Computed values

## Br4 Cd3 F2 (I4/mmm)
r2SCAN results
average high-frequency dielectric constant: 3.044